{"compound": "TaMoSe2Te2", "space_group": "P3m1, #156", "system": "+2.4% isotropic strain within the (0001) plane", "method": "GGA-PBEsol", "density of states N(E) averaged over approximately E_F ± 0.2 eV [states/eV per atom]": 0.526}
{"compound": "TaRu2Al", "space_group": "P4/mmm, #123", "system": "+5.4% shear, axes [100] and [001]", "method": "GGA-PBEsol", "density of states N(E) averaged over approximately E_F ± 0.2 eV [states/eV per atom]": 0.251, "Fermi velocity averaged over the Fermi surface [10⁵ m/s]": 4.362}